Computed values

rhombohedral In₄GaAl₂As₇ [R3m], neutral vacancy on the indium sublattice (V_In) (site 3 of 4), vs. pure elements, 42 atoms/cell by DFT-PBEsol -> formation energy E_f 2.74 eV
hexagonal NiCu₁₅ [P6̄m2], neutral interstitial oxygen atom (Oᵢ), 48-atom simulation cell by DFT (LDA) -> density of states within about 0.4 eV of the Fermi energy 0.350 states/eV per atom
orthorhombic CsYLuBr₇ [Amm2] by AM05 -> electron effective mass 0.90 mₑ
hexagonal Co₃Al (112̄0) [P6̄m2], 5.1 Å thick film by PET-OMat-S (machine-learned potential) -> surface energy per unit area 2.04 J m-2
cubic Mg₃Cd₅Si₄ [P4̄3m] by DFT-r2SCAN -> 589 nm reflectivity 52.91 %, k (589 nm) 2.244, k (193 nm) 2.073
monoclinic LaAlNb₂O₈ [P2] by HSE06+BSE (remark: doubtful) -> EB of the lowest-lying direct exciton 0.890 eV, lowest bright exciton energy 4.322 eV, n(589 nm) with excitonic effects 2.272
tetragonal TaRuCu₂ (100) [I4/mmm], 9.1 Å thick film by DFT-HSE06 (remark: doubtful: it includes the strain energy of another functional's geometry) -> surface energy per unit area 2.56 J m-2
perovskite NaOsO₃ (100), 10.7 Å thick film by r2SCAN+rVV10 -> density of states within about 0.4 eV of the Fermi energy 0.376 states/eV per atom
monoclinic Sb₄STe₅ [C2/m] by rSCAN (remark: doubtful: it includes the strain energy of another functional's geometry) -> E_form -0.13 eV/atom
monoclinic NbTeBr₃ [P2/c], selenium substituting for tellurium (Se_Te), substitution level 1/8 by optB86b-vdW (remark: doubtful: it includes the strain energy of another functional's geometry) -> ΔE_sub -0.40 eV
monoclinic LiTlCl₄ [C2/m], ultrathin sheet, 3-layer slab by HSE06+D3 (remark: doubtful) -> hole effective mass (harmonic mean over directions) 1.391 mₑ
rhombohedral K₂FeRuO₆ [R3m] by PET-OMat-S (machine-learned potential) -> cell volume per atom 14.9 Å³/atom